Crystal & Symmetry & Functional & Volume [Å^3/atom] \\
\hline
Co$_2$NiSi$_6$ & P-3m1 & PBEsol & 12.6 \\
Cd$_2$SSe & R-3m & PBE & 22.6 \\
CoCu & P-3m1 & MACE-MPA-0 (machine-learned potential) & 11.4 \\
Pb$_2$SnSeTe$_2$ & Imm2 & r2SCAN & 32.4 \\